crystal & symmetry & method & remark & direction-averaged hole mass m_h (harmonic mean) [m0] \\
\hline
orthorhombic Sn₃Zn₂MgO₆ & Fmm2 & DFT (PBEsol) & doubtful & 0.769 \\